{"compound": "CaSn3S4", "space_group": "Cmmm, No. 65", "method": "DFT (r2SCAN)", "PDOS(EF) of calcium 3d orbitals per eV per atom of Ca": 0.001, "PDOS(EF) of tin 5s orbitals per eV per atom of Sn": 0.001, "PDOS(EF) of tin 5p orbitals per eV per atom of Sn": 0.006, "PDOS(EF) of sulfur 3p orbitals per eV per atom of S": 0.001}
{"compound": "V3Rh2Pt3", "space_group": "Immm, No. 71", "method": "DFT (r2SCAN)", "PDOS(EF) of vanadium 3d orbitals per eV per atom of V": 0.98, "PDOS(EF) of rhodium 4d orbitals per eV per atom of Rh": 0.46, "PDOS(EF) of platinum 5d orbitals per eV per atom of Pt": 0.27}
{"compound": "Mg12In6Ga", "space_group": "R-3, No. 148", "method": "DFT (r2SCAN)", "PDOS(EF) of indium 5s orbitals per eV per atom of In": 0.12, "PDOS(EF) of indium 5p orbitals per eV per atom of In": 0.53, "PDOS(EF) of gallium 4s orbitals per eV per atom of Ga": 0.16, "PDOS(EF) of gallium 4p orbitals per eV per atom of Ga": 0.34}
{"compound": "MgAu6Zn5", "space_group": "Immm, No. 71", "method": "DFT (r2SCAN)", "PDOS(EF) of gold 5d orbitals per eV per atom of Au": 0.049, "PDOS(EF) of zinc 3d orbitals per eV per atom of Zn": 0.005}